Ta3MnRu2 (Cmmm)
functional: r2SCAN meta-GGA
resistivity times mean free path along worst axis: 15.6 ×10⁻¹⁶ Ω m²
spin polarisation of current: 15 %

AlBC (P-6m2)
functional: r2SCAN meta-GGA
states at the Fermi level: 0.11 per eV per atom

Ag<sub>3</sub>RuI<sub>2</sub>F<sub>6</sub> (C2/m)
functional: r2SCAN meta-GGA
volume: 20.3 Å³/atom

sodalite-type Li<sub>4</sub>Al<sub>3</sub>Ge<sub>3</sub>O<sub>12</sub>Br
functional: HSE06 hybrid DFT
computed least direct gap: 5.31 eV
computed band gap with spin-orbit coupling: 5.17 eV
computed least direct gap with spin-orbit coupling: 5.17 eV